Computed values

With DFT (PBEsol), we obtain for tetragonal BaYbCu₂Se₂F₂ (P4mm) a mean atomic volume of 17.3 A^3/atom.
Calculations on orthorhombic Cd₄MgZnSe₄Te₂ (Pmm2) (at p = 3 GPa) with DFT (PBEsol) yield a mean atomic volume of 27.2 A^3/atom.
With DFT (r2SCAN), we obtain for TiCo2NiSi5 (P3m1) (+1.6% uniaxial strain along [11-20]) a mean atomic volume of 13.3 A^3/atom.
With DFT (PBEsol), we obtain for orthorhombic barium copper tin sulfide BaCu₂SnS₄ (I222) (at p = 1 GPa) a mean atomic volume of 22.5 A^3/atom.
With DFT (r2SCAN), we obtain for tetragonal Hf-Ni-Au compound Hf₂Ni₂Au (P4/mbm) (biaxial ε∥ = -1%, (100) plane) a mean atomic volume of 15.7 A^3/atom.
Calculations on monoclinic lutetium niobium selenide LuNbSe₄ (C2/c) with DFT (r2SCAN) yield a mean atomic volume of 24.2 A^3/atom.
With DFT-LDA, we obtain for orthorhombic silver selenide Ag₂Se₃ (Immm) a mean atomic volume of 22.0 A^3/atom.
With GFN1-xTB (tight binding), we obtain for Al2PAs (R3m) (-0.8% biaxial strain in the (10-10) plane) a mean atomic volume of 21.2 A^3/atom.